A neutral vacancy on the Cu sublattice (V_Cu) in KCuPdSe5 in P2_1/m was studied in r2SCAN meta-GGA, where its change in total cell magnetization due to one vacancy equals 0.00 μ_B.
NaV2O4 in C2/c was studied in r2SCAN+U, where its shear modulus G equals 40 GPa and its Young's modulus of elasticity equals 103 GPa.
The (001) surface plane of BaPbOTe in Pnma was studied in r2SCAN meta-GGA, where its H2O adsorption energy (r2SCAN) equals -0.58 eV.
Within r2SCAN meta-GGA, TaV2 in I4/mmm is found to have a formation energy of -0.01 eV atom⁻¹.
The (1-33) surface plane of Ti4Ta2Nb5 in P-1 was studied in r2SCAN meta-GGA, where its work function equals 3.51 eV.
Zn at the Ir position (Zn_Ir) in Y3IrO6 in R-3 was studied in the study of a defect (r2SCAN, against HSE06's band edges, with one trapped carrier's self-interaction removed), where its defect formation energy at mid-gap under the most favorable growth conditions equals -1.49 eV.
Within r2SCAN+rVV10, Sr2TaO4 in I4/mmm is found to have a degree of elongation of the equilibrium particle shape of 1, a particle flatness (Wulff model) of 1.46, a Wulff area fraction of the main facet family of 42 %, an area-weighted mean surface energy from the Wulff construction of 0.732 J/m^2, an E_form (5 nm NP) of -3.033 eV atom⁻¹ and a sphericity Ψ of the equilibrium particle shape of 0.87.
Within HSE06 hybrid DFT, beta-P4S5 is found to have a computed Eg of 3.17 eV.
Within r2SCAN meta-GGA, Ta4Fe4Si7 in I4/mmm is found to have a computed Eg of 0.00 eV.
Within r2SCAN meta-GGA, TiPd3Al in Cmcm is found to have a shear modulus G of 39 GPa and a Young's modulus of elasticity of 108 GPa.
Within the study of a defect (r2SCAN+rVV10, along one configuration coordinate), Sb on Se's site in Mg4Se3S in R3m is found to have a defect emission linewidth (FWHM) at T = 300 K of 0.43 eV and a Huang–Rhys parameter S of the defect center of 16.9.
The (100) surface of Ba2Ti3Nb4O18 in P21/c was studied in the study of adsorption in HSE06 (starting from r2SCAN's structures), where its HSE06 adsorption energy of CO equals -0.26 eV.
The H interstitial (H_i) in ScPd7As2 in I4/mmm was studied in r2SCAN meta-GGA, where its E_bind (single H interstitial) equals -0.27 eV, its ΔV_rel(H_i) equals 2.8 Å3 and its change in total magnetic moment of the cell on adding one H atom equals 0.00 μ_B.
The (110) surface plane of LiMgPd2 in Fm-3m was studied in r2SCAN meta-GGA, where its γ_surf equals 1.23 J/m^2.
Nd2Mo3O12 in C2/c was studied in r2SCAN meta-GGA, where its density equals 5.16 g/cc and its E_hull (compound itself excluded from the hull) equals -23 meV/atom. Experimentally, it has a density of 5.14 g/cm³.
DyBiSe3 in R3m was studied in an optimally tuned hybrid (remark: 4f levels left out), where its computed Eg equals 1.54 eV.